Crystal	Space group	System	Functional	Net magnetic moment [μB per atom]	expt.
BaCu$_{3}$Ru$_{4}$O$_{12}$	Im-3, no. 204	-	vdW-DF-C09	0.0	-
Mn$_{3}$NiF$_{8}$	P2/m, no. 10	-	PBEsol	0.2	-
VTa$_{2}$NbO$_{8}$	Cmmm, no. 65	-2% biaxial strain parallel to (010)	rSCAN	0.3	-
Fe3Ir4Ni2Si3	P-3m1	-	WC	0.9	-
SrVO$_{3}$	Pm-3m, no. 221	at the lattice parameters of SrMoO$_{3}$	PBE	0.1	-
VNbC$_{2}$	P-6m2, no. 187	-1.5% biaxial strain parallel to (0001)	PBE	0.2	-
InTiF$_{4}$	P-43m, no. 215	-	LAK	0.2	-
Co (cobalt)	Fm-3m, no. 225	-0.5% biaxial strain parallel to (110)	PBEsol	1.7	unstrained Co (fcc, Fm-3m): saturation moment per atom = 1.75 μB (0 K)